Crystal & Symmetry & System & Method & Remark & Formation enthalpy [eV] \\
\hline
wurtzite aluminum nitride & P6$_3$mc & neutral V$_\text{N}$, Al-rich case, periodic cell with 36 atoms & SCAN & doubtful: it includes the strain energy of another functional's geometry & 3.48 \\
TiTaNbC$_3$ & P3m1 & neutral V$_\text{Ti}$, vs. pure elements, 24 atoms/cell & MS2 & doubtful: it includes the strain energy of another functional's geometry & 6.61 \\
PtTe & R-3m & neutral Te vacancy, under -1% of biaxial strain in the (0001) plane, 28-atom cell, Te-rich & PET-OMAD-S (machine-learned potential) & - & 2.36 \\
wadsleyite (Mg2SiO4) & Imma & neutral Li interstitial, 28-atom cell, from the pure elements & PET-OMat-S (machine-learned potential) & - & 1.46 \\
W2Mo2S5Se3 & P3m1 & neutral Se-on-S antisite (site 3 of 5), 36-atom cell, from the pure elements & DFT (PBE) & doubtful: it includes the strain energy of another functional's geometry & 0.51 \\
Ti$_2$GaAs$_3$ & P$\bar{6}$m2 & neutral V$_\text{Ga}$, vs. pure elements, 24 atoms/cell & MACE-MPA-0 (machine-learned potential) & doubtful: it relaxed to a cell whose proportions differ from the given one's by over 8% & 0.33 \\
TiVO$_4$ & Cmmm & neutral Vac$_\text{Ti}$, vs. pure elements, 24 atoms/cell & DFT (PBE) & doubtful: it includes the strain energy of another functional's geometry & 7.56 \\
beta-tin nitride & - & neutral N$_\text{i}$, Sn-rich case, periodic cell with 28 atoms & PBE+D3 & - & -0.22 \\
SiGeO4 & Cmmm & neutral Si-on-Ge antisite, under -2.25% of biaxial strain in the (001) plane ({001} on the underlying tetragonal axes), 24-atom cell, from the pure elements & MACE-MPA-0 (machine-learned potential) & - & -3.17 \\
HfZrSi$_2$O$_8$ & I$\bar{4}$m2 & neutral V$_\text{Si}$ (site 1 of 2), vs. pure elements, 36 atoms/cell & DFT (PBEsol) & doubtful: it includes the strain energy of another functional's geometry & 14.76 \\
Ti$_2$NbAl$_5$ & Pmm2 & neutral Nb$_\text{Al}$ (site 2 of 5), -3% biaxial strain in the (100) plane ({100} in the parent tetragonal cell), 32-atom supercell, referenced to the pure elements & DFT (PBE) & - & 0.89 \\
GeSi$_2$O$_6$ & C2 & neutral V$_\text{O}$ (site 1 of 3), vs. pure elements, 36 atoms/cell & MACE-MPA-0 (machine-learned potential) & - & 4.72 \\